HSE06 gives monoclinic Sr2NbN3 [C2/c, No. 15] a theoretical band gap of 3.44 eV.